First-principles data

When the (001) surface of monoclinic Ba2TiSe4 [P2_1/m, no. 11] (terminated by Ba over Se) is calculated with r²SCAN+rVV10, the Δz of surface Ba (positive away from the slab center) is -0.34 Å.

We ran r²SCAN+U on orthorhombic NiTi2O5 [Cmcm, no. 63] and found that its minimum Ti–O interatomic distance is 1.81 Å and its minimum Ni–O interatomic distance is 1.97 Å.

We ran hybrid DFT (HSE06) on the (130) surface of orthorhombic CsFe2Se3 [Cmcm, no. 63] (terminated by Se over Se, from the bulk band edges) and found that its electron affinity (EA) is 3.75 eV.

We ran r²SCAN with HSE06 band edges on Cu on Sb's site in Cu3SbS4 [Pmn21] (in the growth that favours it most) (remark: Its formation energy is below zero at every Fermi level, so either the crystal takes up this defect in bulk, or a competing phase that would limit it isn't listed) and found that its defect formation enthalpy with the Fermi energy at midgap is -0.11 eV.

When the (010) surface of orthorhombic CrAsO4 [Pnma, no. 62] (terminated by a half layer of Cr over O, from the bulk band edges) is calculated with hybrid DFT (HSE06), the IP is 6.85 eV.

When Ni and Ta on each other's sites in TaNi2 [I4/mmm] (charge: 0) is calculated with DFT (r2SCAN), the defect formation energy E_form of a closely spaced antisite pair is 2.63 eV.

When P vacancy in PdPS [Pbcn] (in the growth that favours it most) is calculated with r²SCAN+rVV10 with HSE06 band edges (remark: further charges may be stable), the defect formation enthalpy with the Fermi energy at midgap is 1.91 eV.

We ran hybrid DFT (HSE06) on N incorporated on the O sublattice (N_O) in hexagonal Bi2Si3O9 [P6_3/m, no. 176] (Wyckoff position 12i (0.08, 0.66, 0.61)) and found that its (+/0) thermodynamic transition level above the valence band edge is 0.67 eV, its donor ionization energy (+/0) is 4.41 eV, its acceptor ionization energy (0/−) is 1.86 eV and its (0/−) thermodynamic transition level below the conduction band edge is 3.23 eV.

We ran r²SCAN+rVV10 with HSE06 band edges on a S vacancy (V_S) in orthorhombic Rb2AgNbS4 [Fddd, no. 70] (at the allowed chemical potentials that minimize its formation energy) (remark: further charges may be stable) and found that its defect formation enthalpy with the Fermi energy at midgap is 2.71 eV.

We ran DFT (r2SCAN) on the (10-10) surface of trigonal Rb3Er(PO4)2 [P-3m1, no. 164] (terminated by Rb (out of RbPO) over O, PO (out of RbPO) and 2 O) and found that its surface energy γ is 0.77 J/m².

We ran DD-RSH-CAM on Nb incorporated on the W sublattice (Nb_W) in α-HfW2O8 (Wyckoff position 4a (0.85, 0.85, 0.85)) (remark: further charges may be stable) and found that its acceptor ionization energy (0/−) is 2.96 eV and its (0/−) thermodynamic transition level below the conduction band edge is 4.53 eV.

We ran hybrid DFT (HSE06) on N on Se's site in LaSeF [P63/mmc] and found that its (3+/+) thermodynamic transition level above the valence band edge is 0.62 eV, its (3+/+) thermodynamic transition level below the conduction band edge is 2.01 eV, its (+/−) thermodynamic transition level above the valence band edge is 1.42 eV and its (+/−) thermodynamic transition level below the conduction band edge is 1.21 eV.